Calculated properties

compound; space group; case; theory; remark; result
monoclinic Sc6Te5; C2/m, No. 12; -; PET-OMat-S (machine-learned potential); -; frequency of the highest optical mode at Γ in the computed cell 213.4 cm-1
tetragonal SnIn2Rh2; P4/mbm, No. 127; (100) facet, d_slab = 3.5 Å; HISS+SOC; -; DOS near EF (about ±0.2 eV) 0.464 states/eV per atom
Sc7Te; Cmcm; I substituting for Te, 1 in 4; PBEsol; doubtful: it relaxed to a cell whose proportions differ from the given one's by over 8%; substitutional energy 0.78 eV
rhombohedral LuNaSe2; R-3m, No. 166; (11-20) facet, d_slab = 10.0 Å; HSE06; -; computed minimum direct band gap 2.628 eV
rhombohedral AuLiH2; R-3m, No. 166; (10-10) facet, d_slab = 9.1 Å; HSE06; -; "vertical distance between the film's topmost and bottommost nuclei 8.773 angstrom; smallest interatomic separation 1.622 angstrom"
MgZn2CrN4; Pmn21; -; HSE06; -; "computed max. energy gap near EF 2.232 eV; computed energy gap between occupied and unoccupied states 2.232 eV"
monoclinic Ge5Si; P2_1/m, No. 11; -; PBEsol; -; lowest ω_opt(Γ) (< 0 if imaginary) 56.27 cm-1
rhombohedral GaS; R-3m, No. 166; substitutional Mo on the S site, substitution level 1/14; PBE0; -; "cell spin magnetic moment 2 μB; maximum site-projected spin moment 1.826 μB"